Calculated properties

Q: What does LDA give for alpha-germanium selenide (Pnma, #62) ((100)-plane biaxial strain: -2%)?
A: The energy relative to the unstrained cell is 6.167 meV/atom and the mean in-plane stress, positive in tension is -2.330 GPa.

Q: What does PBE give for In₄P₂AsSb (R3m, #160) ((0001)-plane biaxial strain: -0.8%)?
A: The energy relative to the unstrained cell is 1.252 meV/atom and the mean in-plane stress, positive in tension is -0.849 GPa.